Simulation summary

| Formula | Space group | Functional | Result |
|---|---|---|---|
| monoclinic Sc4FePd | No. 15 | r²SCAN | calculated band-gap energy 0.00 eV |
| Eu3SbO6 | R-3 | r²SCAN | net magnetization 2.00 Bohr magnetons per atom |